Calculated properties

Compound; Symmetry; Case; Theory; Remark; Result
reaction IrCp(CO)2* → Ir(CO)2* + (Cp)* on Al/Ir-terminated IrAl(110); -; -; harmonic transition-state theory on RPBE//rev-vdW-DF2; DFT didn't follow the whole path; "200 °C forward rate constant, log10(k/s⁻¹) 4.4; 300 °C forward rate constant, log10(k/s⁻¹) 6.0; 400 °C forward rate constant, log10(k/s⁻¹) 7.1; log10 of the reverse reaction rate per site in s⁻¹ at unit coverages and 300 °C 4.0; log10 of the probability of reaction per surface impingement from the gas at 300 °C -2.4"
CuAu-ordered Ga0.5Al0.5As; -; interstitial Ag (Ag_{i}), alloy with ordered site occupancies; r²SCAN; the guest may have taken a host atom's site; QTAIM charge of the Ag atom with the defect in the -1 charge state 0.03 e
non-polar orthorhombic (Pbcn) Hf0.5Zr0.5O2 with Ga on 12.5% of the cation sites and Ta on 12.5% of the cation sites; -; stress-free, one quasi-random Hf12Zr12Ga4Ta4O64 cell; GGA-PBEsol; not checked against measurements; "smallest of the three pseudocubic lattice parameters 4.880 angstrom; intermediate pseudocubic lattice parameter 5.134 angstrom; largest pseudocubic lattice parameter 5.658 angstrom"
freestanding (001)-oriented rutile GeO2 (P42/mnm) film 13 cation layers thick; -; unpassivated; r2SCAN+rVV10; "the same calculation in HSE06 missed its lab check; the k-mesh can miss a band edge"; ionization energy from the bulk VBM averaged over both surfaces 7.12 eV
H/AlN(000-1); -; "reaction Ga(CH3)3(g) + H* → Ga(CH3)2* + CH4(g) (exchange with a surface group; the molecule's C atom bonds to the surface group's H atom, and the rest of the molecule stays on the surface) at a surface N atom, θ_H = 0.75 ML, cell area 1.00 nm²"; r2SCAN+rVV10; -; "qB(reacting N, TS) -2.31 e; qB(reacting H, TS) 0.34 e; qB(reacting Ga, TS) 1.42 e; qB(reacting C, TS) -0.39 e"
Pca21-phase Hf0.5Zr0.5O2 doped with 6.25% Y and 3.12% Ge (cation-site basis) and containing 1.56% compensating O vacancies (O-site basis); -; relaxed lattice parameters and positions (zero stress), one Zr15Hf14Y2GeO63 SQS, no configurational averaging; r2SCAN+rVV10; not checked against measurements; "lattice parameter a 5.253 angstrom; b-axis lattice parameter 5.058 angstrom; c-axis lattice parameter 5.088 angstrom"
a single Al adatom on Pd(111); -; -; transition-state theory on r2SCAN+rVV10 with PBEsol's prefactor; "this method missed its lab check on barriers; the slab's magnetism may be an artefact"; "hopping rate per path in the easiest direction at 25 °C 4e+09 s⁻¹; hopping rate per path in the easiest direction at 100 °C 1.6e+10 s⁻¹; hopping rate per path in the easiest direction at 250 °C 8e+10 s⁻¹; hopping rate per path in the easiest direction at 400 °C 1.9e+11 s⁻¹"
gallium(III) nitride; -; interstitial W (W_{i}), total magnetic moment 0 μB for q = +6 and 1 μB for q = +5, metastable configuration at q = +5; HISS; "the same atoms are lower as another defect; an unsure charge correction"; "configuration-coordinate difference ΔQ between the q = +6 and q = +5 equilibrium geometries 1.88 amu^½ Å; largest shift in atomic position between the relaxed +6 and +5 charge states 0.08 angstrom"
orthorhombic titanium disilicide; Cmcm; interstitial O (O_{i}), energetically preferred site, O with 2 Si and 2 Ti neighbors, H2O as the O source, H2 released; PBEsol on rescaled r2SCAN geometries; not checked against measurements; "solution energy without ZPE correction 1.96 eV; ZPE-corrected solution energy (ZPE from r2SCAN) 1.76 eV"
bare RuAl(110); -; "C atom (in C2H5Zn; bonded to 3 H and C) of reacted ZnEt2 (split into C2H5Zn (on Ru) and C2H5 (on Ru)), coverage 1.00 per nm²"; r2SCAN ΔSCF on r2SCAN+rVV10 geometries; "not checked against measurements; other products may be lower"; initial-state part of the C 1s shift (relative to C bonded to 3 H and C in gaseous ZnEt2, after adding the adsorbate-free surface's work function) 0.59 eV
Pca2_1 ZrO2:Ge with 3.12% Ge on the cation sublattice and 1.56% uncompensated O vacancies on the O sublattice; -; stress-free, one SQS (Zr31GeO63), homogeneous switching, polar layers become spacers and spacers become polar; r2SCAN+rVV10; "not checked against measurements; the band's highest image may be no saddle"; ferroelectric switching barrier 45.6 meV per formula unit
polar Pca2₁ phase of HfO2 with 6.25 cat.% Ce; -; film orientation (111), +2% biaxial strain, single quasi-random Hf30Ce2O64 supercell, lowest unconstrained path located for switching 32 formula units; r2SCAN+rVV10; the saddle is unconfirmed; "transition-state cell volume normalized per cation site 34.01 Å3; computed band gap Eg (at the transition state) 2.43 eV"
amorphous InZnO_x (In/Zn = 1/1); -; 90 O atoms, defect-free, melt-quenched sample 3; r2SCAN with semicore states; "such values missed their lab check; a learned potential made the glass"; "site-averaged absolute value of C_Q for ¹⁷O (all O sites) 2.50 MHz; average magnitude of C_Q(¹⁷O) for the 8 O atoms bonded to 3 metals 3.48 MHz; average magnitude of C_Q(¹⁷O) for the 79 O atoms bonded to 4 metals 2.37 MHz; average magnitude of C_Q(¹⁷O) for the 3 O atoms bonded to 5 metals 3.18 MHz"
α-aluminum oxide; R-3c; Al-site vacancy (V_{Al}), total magnetic moment 2 μB for q = -1 and 1 μB for q = -2, metastable configuration at q = -1; HISS; such values missed their lab check; "Franck–Condon energy EFC in final charge state -1, from the ground-state geometry of initial charge state -2 1.58 eV; Huang–Rhys factor in charge state -1, starting from the geometry of charge state -2 23; effective phonon frequency ħΩ for charge state -1 in the -1/-2 configuration coordinate diagram 63 meV; Franck–Condon energy EFC in final charge state -2, from the ground-state geometry of initial charge state -1 1.71 eV; Huang–Rhys factor in charge state -2, starting from the geometry of charge state -1 23; effective phonon frequency ħΩ for charge state -2 in the -1/-2 configuration coordinate diagram 68 meV"
amorphous InGaZnO4 of low density (5.24 g/cm³); -; "O atom (neighbours Zn at 1.90 Å (which has 4 O), In at 2.08 Å (4 O), Zn at 2.16 Å (4 O), In at 2.23 Å (5 O); 3.98 Å from the defect) at an O vacancy (charge +2; the missing O was bonded to 3 In and 1 Zn; nearest metals In at 2.4 Å, In at 2.6 Å, Zn at 2.8 Å, In at 3.2 Å and Zn at 3.3 Å), 1 eV broadening, energy scale calibrated to ZnO's measured peak"; LAK with a full core hole on r2SCAN geometries; "not checked against measurements; a learned potential made the glass; includes a lasting rearrangement of the glass"; "absolute height of the 1st of 3 peaks in the oxygen K-edge absorption spectrum 0.97 Mb; σ_abs at O K-edge peak 2 of 3 0.78 Mb; O K-edge absorption cross section at the 3rd of 3 peaks 0.34 Mb"
gas-phase dissociative electron attachment e⁻ + Et2S2 → CH3CH2SSCH2CH2⁻ (as loosely held pieces) + H; -; parent molecule: diethyl disulfide; B2GP-PLYP-D3(BJ)//ωB97X-D3(BJ); not checked against measurements; thermodynamic energy threshold E_thr at 0 K 2.05 eV